Formula & Space group & Case & measured & Method & Remark & Result \\
\hline
monoclinic GaAlO3 & - & Zn-on-Ga substitution, 1 in 6 & - & PBEsol & doubtful & total spin moment per cell 1 μ_B \\
CuGaTe2 & R-3m & (11-20) surface, 6.0 Å film & - & PBE & - & surface formation energy 0.4 J m-2 \\
Ba2H3NO6 & No. 189 & neutral missing H atom, 24-atom cell & - & PBEsol & - & total spin moment per cell 1.002 μ_B; highest spin moment of any atom 0.713 μ_B \\
ScGaO3 & No. 161 & - & - & r2SCAN & - & volume 11 Å^3/atom \\
TiVO4 & No. 65 & (010)-oriented surface, 13.1 Å film & - & r2SCAN & - & calculated electronic band gap 0.0 eV \\
calcium cyanamide (CaCN2) & No. 166 & (11-20)-oriented surface, 5.6 Å film & - & r2SCAN & - & electron affinity χ 1.3 eV \\
diamond (carbon) & - & (111)-oriented surface, 8.2 Å film, hydrogen-capped & - & HSE06@PBE & - & electron affinity χ 0.7 eV \\
GaAl5P6 & No. 8 & - & - & HSE06 & - & calculated largest eigenvalue gap in the neighborhood of the Fermi level 2.291 eV; calculated E_LUMO − E_HOMO 2.291 eV \\
WC-type niobium nitride & - & - & NbN (phase not stated): formation enthalpy = -246.7 kJ/mol (298 K) & LDA & - & heat of formation -1.5 eV atom⁻¹ \\
Ti3O2 & No. 167 & (10-11)-oriented surface, 6.3 Å film & - & PBEsol & - & average nearest-neighbor distance 1.984 Å; vertical distance between the film's topmost and bottommost nuclei 5.213 Å; min. internuclear distance 1.898 Å \\
TlBiTe2 & R-3m & - & - & RPBE & doubtful: it includes the strain energy of another functional's geometry & heat of formation -0.3 eV atom⁻¹ \\
hcp cobalt & No. 194 & (0001)-oriented surface, 6.0 Å film & Co (β (HCP), P63/mmc): mean surface energy = 2.1 J/m² & PBE & - & surface formation energy 2.2 J m-2 \\
Ti6CN5 & No. 2 & - & - & r2SCAN & - & D(E) averaged from about 0.4 eV below to about 0.4 eV above EF 0.381 states/eV per atom \\
MoFeAl & No. 107 & - & - & PBEsol & - & C13 178.9 GPa; C33 288.0 GPa; C44 160.2 GPa; Poisson's ratio from the Hill-averaged bulk and shear moduli 0.277; longitudinal wave velocity of the polycrystalline aggregate 6.924 km/s; polycrystalline shear wave velocity 3.847 km/s \\
Sr4As2O & I4/mmm & (100) surface, 4.9 Å film & - & r2SCAN & - & IP 2.7 eV \\
Sn2GeTeSe5 & - & sheet & - & PBEsol & - & D(E) averaged from about 0.4 eV below to about 0.4 eV above EF 0.238 states/eV per atom; alloy formation energy referenced to the corresponding Sn2GeSe6 and Sn2GeTe6 sheets 10.71 meV per atom \\